{"formula": "TaVN₂", "sg": "P6̄m2", "xc": "r2SCAN meta-GGA", "lowest ω_opt(Γ) (< 0 if imaginary) [cm^-1]": 223.6}